First-principles data

SrLa2BeO5 (Pna21) / DFT-r2SCAN / computed E$_g$ (direct): 4.45 eV
C11H10Cl2N2NiO (P-1) / DFT-HSE06 / computed E$_g$ (direct): 2.68 eV
K2AgNbO4 (I-4) / DFT-HSE06 / computed E$_g$ (direct): 4.59 eV / bandgap calculated with spin–orbit coupling (SOC): 3.51 eV
AlAm$_3$O$_6$ (aluminum americium oxide) (Cmc2$_1$) / DFT-HSE06 / computed E$_g$ (direct): 2.77 eV